DFT results

Si dangling bond (backed by three O) with As in place of the Si near the interface of SiO2 on Si0.75Ge0.25(001) strained to Si, 3.6 Å into the amorphous SiO2 from interface 2
functional: r2SCAN
remark: one site in one model; not checked against measurements
passivation reaction energy (negative if exothermic) exchanging atoms with grey As and Si (Fermi level at mid-gap of Si0.75Ge0.25): 1.96 eV

Si dangling bond backed by two Si and one O, with the dangling-bond Si swapped for As, near the HfO2 interface on Si(001), 0.5 Å into the Si from interface 1, the upper (001) face of Si against HfO2
functional: HISS
remark: one site in one model; not checked against measurements
passivation reaction energy (negative if exothermic) exchanging atoms with grey As and Si (Fermi level at mid-gap of Si): -0.13 eV